PBEsol gives HfTi₄C₂N₃ (001) in C2/m (4.8 Å thin film) a surface energy σ of 2.79 J m-2.

BLYP predicts that As_N (site 1 of 2) in Ta₄CN₃ in P-6m2 (1-in-12 replacement) has a DOS near E_F (about ±0.4 eV) of 0.368 states/eV per atom.

TASK predicts that KAl₂NbO₆ (001) in C2/c (5.7 Å thin film) has an ionisation energy of 6.13 eV.

HISS gives the (100) surface of CdHg2Zn2Se5 in Imm2 (4.2 Å film) an ionisation energy of 6.09 eV.